Computed values

r2SCAN+rVV10 on r2SCAN geometries run on aminated monoclinic HfO2(001), with 3.8 bridging NH2 and 3.8 bridging OH per nm², then modified (added HCl: 5.7 per nm²), recoil ejection of NH4 from the surface, kick along the outward normal to the group NH4 as a whole, which has no covalent bonds to the surface and whose N lies 0.54 Å below the highest atom, 1.06 nm² cell at 0 K (remark: not checked against measurements; it's an ion on the surface but leaves neutral, so this includes moving an electron) finished: unrelaxed binding energy of NH4 (cost of removal as a neutral unit, all atoms fixed) = 5.75 eV
RPBE on r2SCAN geometries run on dimerized Si(100) (2×1) carrying 3.4 F atoms/nm² on former OH sites of an adlayer of one OH and one H per dimer, with all OH lined up on one side of the row, recoil ejection of SiF from the surface, kick along the outward normal to the group SiF as a whole, which has 3 Si-Si bonds to the surface and whose Si lies 1.51 Å below the highest atom, 1.18 nm² cell at 0 K (remark: the same calculation in r2SCAN missed its lab check on differences between elements' cohesive energies) finished: unrelaxed binding energy of SiF (cost of removal as a neutral unit, all atoms fixed) = 5.68 eV